crystal & system & functional & remark & net growth per cycle (GPC) of Cu at 400 °C [atoms/nm²] \\
\hline
thermal ALD of Cu on Cu(111) from Cu(P(CH3)3)Cp, then HCHO & doses: 10 Pa for 2 s then 100 Pa for 10 s, with 5 s purges & a mean-field microkinetic model on r²SCAN+rVV10//rev-vdW-DF2 (worse than guessing on published processes) & this model missed its lab check; the precursor already loosens a ligand as it lands; the model has no sink for the precursor's carbon, so any that stays limits growth; self-limited growth & 4.8 \\